InGa7O12 (P-1), O vacancy, site 2i at 0.06 0.27 0.04
functional: HSE06
remark: further charges may be stable
transition level (2+/0) above Ev: 2.62 eV
transition level (2+/0) below Ec: 1.31 eV